Computed values

Q: What does HSE06 hybrid DFT give for an O vacancy with one H 2.2 Å away (charge 0; as H on metal; the missing O was bonded to 2 In and 1 Ga; the metals nearest to the vacant site are Ga at 1.7 Å, In at 2.0 Å, In at 2.4 Å, Ga at 3.4 Å and Zn at 3.5 Å) in amorphous In-Ga-Zn-O (In:Ga:Zn = 3:1:2) (remark: not checked against measurements; a learned potential made the glass)?
A: The energy relative to the mean of the two neighbouring charge states (positive if this form is never stable) is 0.95 eV.

Q: What does HSE06 hybrid DFT give for interstitial H (charge 0; as H on metal; nearest metals Zn at 1.7 Å, Zn at 1.9 Å, Ga at 3.1 Å, Zn at 3.4 Å and Ga at 3.6 Å) in amorphous Ga-Zn mixed oxide with a molar Ga-to-Zn ratio of 1:1 (remark: not checked against measurements; a learned potential made the glass; the structure isn't a minimum in HSE06)?
A: The energy relative to the mean of the two neighbouring charge states (positive if this form is never stable, counting only the hydride at -1) is 2.46 eV.